1. reaction Ru(CH2CHCHCH2)(PhEt)* → Ru(CH2CHCHCH)(PhEt)* + H* on Ru(0001) precovered with 7.5 CO per nm², 1.59 nm² cell, PhEt: ethylbenzene: optB88-vdW//rev-vdW-DF2 (remark: the same calculation in rev-vdW-DF2 missed its lab check on clean surfaces' barriers; the clean surface was searched harder than the layer) energy of the transition state less that on the clean surface, both relative to the gas 1.51 eV
2. the reaction RhCl3* → RhCl2* + Cl* on Rh(111) precovered with 7.0 CH3 per nm², 1.01 nm² cell: r²SCAN+rVV10//rev-vdW-DF2 (remark: the same calculation in rev-vdW-DF2 missed its lab check on clean surfaces' barriers; the saddle has no imaginary mode on a rigid slab; the slab's lower magnetic state isn't used; the clean surface's value is doubtful) energy of the transition state less that on the clean surface, both relative to the gas 1.84 eV
3. SiCl3–Cl bond-breaking step SiCl4* → SiCl3* + Cl* on Si-terminated NiSi2(111) with 1.7 PF3 nm⁻² preadsorbed, 1.15 nm² surface supercell: RPBE//rev-vdW-DF2 (remark: only an estimate, as no saddle converged) energy of the transition state less that on the clean surface, both relative to the gas -0.17 eV
4. reaction SiH2I2* → SiHI2* + H* on Si-terminated PtSi(011) (axes b < a < c) precovered with 3.8 CH3 per nm², 1.58 nm² surface supercell: RPBE//rev-vdW-DF2 (remark: it binds differently on the clean surface) energy of the transition state less that on the clean surface, both relative to the gas -0.39 eV
5. Ni(CO)4* ⟶ Ni(CO)3* + CO* on Ni/Si-terminated NiSi(111) with an I areal density of 4.3 atoms per nm², 1.16 nm² surface supercell: r²SCAN+rVV10//rev-vdW-DF2 (remark: the same calculation in rev-vdW-DF2 missed its lab check on clean surfaces' barriers; it binds differently on the clean surface; the clean surface's value is doubtful) energy of the transition state less that on the clean surface, both relative to the gas 1.18 eV
6. reaction Ti(N(CH3)2)3(Cp)* → Ti(N(CH3)2)3* + (Cp)* on Si-terminated C54-TiSi2(111) precovered with 2.8 (Cp) per nm², 1.82 nm² surface supercell: RPBE//rev-vdW-DF2 (remark: it binds differently on the clean surface) energy of the transition state less that on the clean surface, both relative to the gas 2.78 eV
7. reaction Mo((CH3)3CN)2(N(CH3)2)2* → Mo((CH3)3CN)2(N(CH3)2)* + N(CH3)2* on Si-terminated tetragonal MoSi2(112) precovered with 4.8 CH3 per nm², 1.65 nm² surface supercell: rev-vdW-DF2 (remark: this method missed its lab check on clean surfaces' barriers; the surface itself rearranges; the layer rearranges into a higher form than its reference, and a lower one may exist; the clean surface was searched harder than the layer; it binds differently on the clean surface) energy of the transition state less that on the clean surface, both relative to the gas 4.02 eV
8. *AlH(CH3)2 → *AlH(CH3) + *CH3 on Al3Sc(111) (Al/Sc-terminated, Sc precoverage 10.3 nm⁻²), 1.16 nm² surface supercell: optB88-vdW//rev-vdW-DF2 (remark: the same calculation in rev-vdW-DF2 missed its lab check on clean surfaces' barriers; the program warned about an electronic state; the clean surface's value is doubtful; further bonds break past the saddle) energy of the transition state less that on the clean surface, both relative to the gas -1.32 eV
9. reaction SiH3Cl* → SiH2Cl* + H* on Si-terminated MnP-type RhSi(011) (axes b < a < c) precovered with 4.4 CH2CHCH2 per nm², 1.58 nm² surface supercell: rev-vdW-DF2 (remark: this method missed its lab check on clean surfaces' barriers; the layer rearranges into a higher form than its reference, and a lower one may exist; DFT didn't follow the whole path; it binds differently on the clean surface) energy of the transition state less that on the clean surface, both relative to the gas 0.92 eV
10. reaction Ir(C2H4)2(Cp)* + H* → Ir(C2H4)2* + CpH* on Ir(211) precovered with 5.5 H per nm², 1.82 nm² surface supercell: optB88-vdW//rev-vdW-DF2 (remark: the same calculation in rev-vdW-DF2 missed its lab check on clean surfaces' barriers; the clean surface was searched harder than the layer; an earlier saddle may be higher; the clean surface's cell may differ in width; the clean surface's value is doubtful) energy of the transition state less that on the clean surface, both relative to the gas 1.12 eV
11. reaction CH3* → CH2* + H* on Si-terminated TaSi2(10-12) precovered with 7.9 CH3 per nm², 1.53 nm² surface supercell: r²SCAN+rVV10//rev-vdW-DF2 (remark: the same calculation in rev-vdW-DF2 missed its lab check on clean surfaces' barriers; the layer has a lower arrangement that the search missed; the surface itself rearranges; the layer rearranges into a higher form than its reference, and a lower one may exist) energy of the transition state less that on the clean surface, both relative to the gas 0.78 eV
12. Al3Ta(110) surface reaction Ta(CH3)3Cl2* → Ta(CH2)(CH3)2Cl2* + H* (Al-terminated slab, 17.2 at./nm² of preadsorbed Al), 1.4 nm² surface supercell: rev-vdW-DF2 (remark: this method missed its lab check on clean surfaces' barriers; the barrier may be too high, as the path starts above the reactants' lowest state; a lower path, on which other bonds change too, may exist; it binds differently on the clean surface) energy of the transition state less that on the clean surface, both relative to the gas 0.86 eV
13. RuH2(PF3)4* → RuH2(PF3)3* + PF3* step on Al-terminated RuAl(100) already holding 1.9 CH3CH(CH2)CH3* per nm², 1.61 nm² surface supercell: optB88-vdW//rev-vdW-DF2 (remark: the same calculation in rev-vdW-DF2 missed its lab check on clean surfaces' barriers; the clean surface's value is doubtful; further bonds break past the saddle) energy of the transition state less that on the clean surface, both relative to the gas 0.38 eV
14. MoO2Br2* → MoO2Br* + Br* on O-precovered, Si-terminated Mo3Si(110) (11.8 O/nm²), 1.35 nm² surface supercell: RPBE//rev-vdW-DF2 (remark: the layer has a lower arrangement that the search missed; the saddle has no imaginary mode on a rigid slab; the surface itself rearranges; the layer rearranges into a higher form than its reference, and a lower one may exist) energy of the transition state less that on the clean surface, both relative to the gas 1.55 eV
15. dissociation of adsorbed SiH4 into adsorbed SiH3 and H on O-covered, Si-terminated tetragonal WSi2(112) (14.5 O nm⁻²), 1.24 nm² surface supercell: r²SCAN+rVV10//rev-vdW-DF2 (remark: the same calculation in rev-vdW-DF2 missed its lab check on clean surfaces' barriers; the layer has a lower arrangement that the search missed; the barrier may be too high, as the path starts above the reactants' lowest state; the surface itself rearranges; the layer rearranges into a higher form than its reference, and a lower one may exist; may include a further rebuilding of the surface; it binds differently on the clean surface) energy of the transition state less that on the clean surface, both relative to the gas 1.73 eV
16. elementary step Ni(CH2CHCH2)2(ads) → Ni(CH2CHCH2)(CH2CHCH)(ads) + H(ads) on N(CH3)2-precovered (2.9 nm⁻²) δ-Ni2Si(100) with Ni termination, indexed in the b < a < c setting, 1.05 nm² surface supercell: optB88-vdW//rev-vdW-DF2 (remark: the same calculation in rev-vdW-DF2 missed its lab check on clean surfaces' barriers; the layer rearranges into a higher form than its reference, and a lower one may exist; it binds differently on the clean surface) energy of the transition state less that on the clean surface, both relative to the gas 1.63 eV
17. Cl elimination from adsorbed Al(CH3)2Cl to adsorbed Al(CH3)2 on Al-terminated Al3Ti(110) already carrying 10.0 Cl/nm², 1.4 nm² surface supercell: RPBE//rev-vdW-DF2 (remark: the surface itself rearranges; counts from the reactant's rearranged layer; may include a further rebuilding of the surface; the clean surface's value is doubtful) energy of the transition state less that on the clean surface, both relative to the gas 4.98 eV
18. the reaction CH3OH* → CH3* + OH* on Mo(110) precovered with 2.9 (CH3)3CN per nm², 1.75 nm² cell: rev-vdW-DF2 (remark: this method missed its lab check on clean surfaces' barriers; a structure isn't fully relaxed; a lower path, on which other bonds change too, may exist; the clean surface's cell may differ in width) energy of the transition state less that on the clean surface, both relative to the gas 0.54 eV
19. reaction Al(CH3)3* → Al(CH3)2* + CH3* on Al/Ni-terminated NiAl(110) precovered with 3.0 (EtCp) per nm², 1.64 nm² surface supercell: r²SCAN+rVV10//rev-vdW-DF2 (remark: the same calculation in rev-vdW-DF2 missed its lab check on clean surfaces' barriers; the saddle has no imaginary mode on a rigid slab; the layer rearranges into a higher form than its reference, and a lower one may exist; it binds differently on the clean surface; the clean surface's cell may differ in width) energy of the transition state less that on the clean surface, both relative to the gas 1.24 eV
20. SiHCl3* → SiCl3* + H* on CoSi(100) (Co/Si-terminated) with 0.6 nm⁻² of preadsorbed 1,4-diisopropyl-1,4-diazabutadiene, 1.56 nm² cell, iPr-dad: 1,4-diisopropyl-1,4-diazabutadiene: optB88-vdW//rev-vdW-DF2 (remark: the same calculation in rev-vdW-DF2 missed its lab check on clean surfaces' barriers; the clean surface's value is doubtful; the clean surface's cell may differ in width) energy of the transition state less that on the clean surface, both relative to the gas -0.50 eV